{"formula": "gaseous Ru(CO)2(N2)", "case": "name: dicarbonyl(dinitrogen)ruthenium", "xc": "binary-encounter-Bethe (BEB) theory on G0W0 levels//ωB97X-D3(BJ)", "remark": "not checked against measurements", "electron-impact ionization rate coefficient (Maxwellian electrons, kT = 2 eV) [m³/s]": 1.1e-15, "electron-impact ionization rate coefficient (Maxwellian electrons, kT = 3 eV) [m³/s]": 6e-15, "electron-impact ionization rate coefficient (Maxwellian electrons, kT = 5 eV) [m³/s]": 2.8e-14, "electron-impact ionization rate coefficient (Maxwellian electrons, kT = 10 eV) [m³/s]": 1.2e-13}